* a bilayer of WSSe (Se-W-S from the bottom) on WSSe (S-W-Se from the bottom) sliding from AbA BcB to AbA CaC stacking, at -2% biaxial strain, sites lettered from the bottom, anions in capitals: optB86b-vdW (remark: not checked against measurements; sensitive to the choice of valence shells) shear domain wall energy (Frenkel-Kontorova model) 0.941 eV/nm, tensile domain-wall energy per unit length in the FK model 1.477 eV/nm, tensile DW width (FK model) 7.60 nm
* parallel bilayer GaS sliding from the AbbA BccB to the AbbA CaaC configuration, 8 GPa out-of-plane compression, bottom-to-top site notation, anions capitalized: r2SCAN+rVV10 (remark: not checked against measurements) shear domain wall energy (Frenkel-Kontorova model) 1.630 eV/nm, tensile domain-wall energy per unit length in the FK model 2.635 eV/nm, tensile DW width (FK model) 3.20 nm